* reaction CO2* → CO* + O* on Al/Ni-terminated NiAl(110) precovered with 4.3 CO per nm², periodic surface cell of 0.94 square nanometres: RPBE//rev-vdW-DF2 (remark: the saddle is mainly another motion than the bond's breaking) reverse activation energy relative to the separately adsorbed products 1.38 eV, transition-state energy relative to that on the clean surface, both referenced to the gas phase -0.15 eV
* amorphous HfO<sub>2</sub> surface with an OH density of 6.7 nm⁻², Mo(C6H6)2 adsorbed, 1.19 nm² periodic slab model: HSE06-D3(BJ)//r²SCAN+rVV10 (remark: not checked against measurements; a structure isn't fully relaxed; one patch of a glass that a learned potential made) energy change on adsorption of the intact molecule (negative if bound) -1.38 eV
* P at the Mo/TiN coincidence phase boundary, (110) plane of Mo against the N-terminated (111) plane of TiN, one impurity atom per 0.98 nm², near-coincidence match of 14:13 surface cells, in-plane rotation 0.8°, misfit accommodated by straining TiN 0.2% and -2.7%: DFT-r2SCAN (remark: this method missed its lab check; an idealized interface, with no sites tried inside the TiN; the fracture surfaces are metastable) solute-induced change in the work of separation per solute atom in the Rice-Wang model, solute on the TiN side after fracture (negative = embrittling) -1.70 eV, change in work of separation per unit area, solute on the TiN fracture surface -0.28 J/m²
* InGaZnO<sub>4</sub> (amorphous), O atom (bonded to 3 In and 1 Ga at 1.90 to 2.56 Å), non-defective cell, melt-quench realization 5: r²SCAN with semicore states (remark: such values missed their lab check; a learned potential made the glass) electric quadrupole coupling constant C_Q of the O-17 nucleus -2.16 MHz
* dissociation of adsorbed CH<sub>3</sub>CHCH<sub>2</sub> into CH<sub>3</sub>CCH<sub>2</sub>* and H* on Al-terminated θ-CuAl<sub>2</sub>(001): harmonic transition-state theory on rev-vdW-DF2 (remark: this method missed its lab check on barriers) log10 of the forward rate constant in s⁻¹ at 200 °C 1.0, log10 of the forward rate constant in s⁻¹ at 300 °C 3.2, log10 of the forward rate constant in s⁻¹ at 400 °C 4.7, log10 of the reverse rate constant in s⁻¹ at 300 °C, per site at unit coverages 3.2, log10 of the fraction of gas-phase collisions with the surface that lead to reaction at 300 °C -5.1
* dissociation of adsorbed C<sub>2</sub>H<sub>2</sub> into adsorbed CHC and H on Mo/N-terminated β-Mo<sub>2</sub>N(001): RPBE//rev-vdW-DF2 (remark: not checked against measurements) ΔE of reaction with adsorbates at infinite separation -0.06 eV
* gas-phase dissociation SnCl4(NHMe2)⁺ (in loosely held pieces) → SnCl3(NHMe2)⁺ + Cl: ωB97M-V//ωB97X-D3(BJ) (remark: not checked against measurements) E<sub>diss</sub> at 0 K 1.44 eV
* Ru(tmm) adsorbed on Ru(10-15), tmm: trimethylenemethane: rev-vdW-DF2 shortest Ru_ads–Ru_surf distance 2.45 Å, shortest C–Ru bond length between adsorbate and surface 2.19 Å, maximum C-C bond length within the adsorbate 1.48 Å, adsorbate Ru–C bond length 2.11 Å
* SiBr<sub>2</sub>Cl on a C54 TiSi<sub>2</sub>(131) surface terminated by both Si and Ti atoms (indexed with a < b < c): r²SCAN+rVV10//rev-vdW-DF2 (remark: the same calculation in rev-vdW-DF2 missed its lab check) reaction energy of formation from gaseous HCl, SiH<sub>4</sub>, HBr and H<sub>2</sub> -4.71 eV
* gaseous MoCp(allyl)(CO)2, name: (allyl)dicarbonyl(cyclopentadienyl)molybdenum: ωB97M-V without VV10//ωB97X-D3(BJ) (remark: not checked against measurements) rotationally averaged electronic polarisability in the static limit 22.7 Å3
* gaseous CoHCl, name: chlorohydridocobalt: ωB97X-D3(BJ) harmonic vibrational frequency of mode 1 of 4 (ascending order) 308 cm^-1, harmonic vibrational frequency of mode 2 of 4 (ascending order) 314 cm^-1, harmonic vibrational frequency of mode 3 of 4 (ascending order) 416 cm^-1, harmonic vibrational frequency of mode 4 of 4 (ascending order) 1872 cm^-1
* amorphous In-Zn mixed oxide with a molar In-to-Zn ratio of 1:1, Zn atom (bonded to 4 O at 1.90 to 2.00 Å), non-defective cell, melt-quench realization 4: r²SCAN with semicore states (remark: such values missed their lab check; a learned potential made the glass) ⁶⁷Zn quadrupolar coupling constant C_Q -13.8 MHz